Within r2SCAN+rVV10, 1L-ZrSe<sub>2</sub>/1L-WSeS is found to have an E<sub>b</sub> of 15.60 meV/Å², an interlayer distance d of 3.425 angstrom and an interfacial dipole shift of 0.047 eV.
Within r2SCAN+rVV10 with HSE06 band edges, GaP(110) on a Sb<sub>2</sub>S<sub>3</sub>(100) substrate is found to have a valence band offset (film relative to the substrate) of 0.72 eV and a conduction band offset (film relative to the substrate) of 1.15 eV.
the Ti<sub>2</sub>AlN(0001)/BaCO<sub>3</sub>(100) interface was studied in r2SCAN+rVV10 (remark: this method failed a lab check: work of separation), where its W<sub>sep</sub> equals 1.55 J m⁻².
Within r2SCAN+rVV10, Al3Sc(111) on ScB2(10−11) (aluminium diboride structure) is found to have a W<sub>sep</sub> of 2.44 J m⁻², a work of adhesion (capped at twice the metal surface energy) of 2.44 J m⁻², a wetting angle θ of 51 deg and an equilibrium interfacial distance d<sub>0</sub> of 2.04 angstrom.
P63/mmc Mg3BN3(10-10) on Fdd2 Ag2O3(110) was studied in r2SCAN+rVV10, where its W<sub>sep</sub> equals 2.74 J m⁻², its smallest cross-interface atomic separation equals 1.26 angstrom and its interface dipole (ID) equals -2.32 eV.
Within r2SCAN with HSE06 band edges, La<sub>3</sub>Sn<sub>7</sub>/ZnSe(001) (remark: this method failed its lab check) is found to have an n-SBH of 0.51 eV and a p-SBH of 1.78 eV.
interstitial H at the sevenfold CoSi<sub>2</sub>(001)/Si(001) interface (0.84×10¹⁴ per cm²) was studied in r2SCAN meta-GGA (remark: an idealized interface; this method failed its lab check), where its electron Schottky barrier height shift, doped minus undoped equals 0.01 eV.
Within r2SCAN+rVV10, an As(0001) contact to 1L-α-In<sub>2</sub>Se<sub>3</sub> (tetrahedral In down) is found to have an unrelaxed work of adhesion of 0.231 J m⁻², a monolayer–substrate separation of 3.369 angstrom, a work function Φ of the contact of 4.713 eV and a ΔE<sub>vac</sub> on adding the sheet of 1.334 eV.